DFT results

Calculations on NbNi₄Co (#216) with DFT (PBEsol) yield a volume of 11.5 Å³ per atom. Calculations on KAlSiO4 (I-4) (-1.5% biaxial strain in the (001) plane, other dimensions held) with DFT (r2SCAN) yield an onset of strong absorption (10 per μm) of 7.445 eV, a reflectance at 589 nm of 4.364 %, a refractive index at 589 nm of 1.528, an extinction coefficient at 589 nm of 0.000, a refractive index at 193 nm of 1.706 and an extinction coefficient at 193 nm of 0.003. In the lab, unstrained KAlSiO4 (kaliophilite) shows a refractive index of 1.532 (at 589 nm). Calculations on Zr₄V₂Ge₅ (#72) with DFT (r2SCAN) yield a density of states within about 0.4 eV of the Fermi level of 0.527 states/eV per atom. With r2SCAN+D3(BJ), we obtain for C₁₂H₈Br₂AgN₄ (#2) a density of 2.378 g/cm³, a mean distance to the nearest neighbour of 1.288 Å, a lattice constant a of 7.114 Å, a lattice constant b of 7.183 Å, a lattice constant c of 8.046 Å and a mean distance from the Ag site to its 2 nearest neighbours of 2.194 Å.